{"formula": "CuInTi2", "sg": "I4/mmm, tetragonal", "xc": "DFT (PBEsol)", "E_f [eV/atom]": -0.2}
{"formula": "CdAlSbS", "sg": "Pca21", "case": "carriers: holes", "xc": "HSE06 with spin-orbit coupling where it matters, at 300 K", "hole density-of-states effective mass (HSE06) [m0]": 1.13}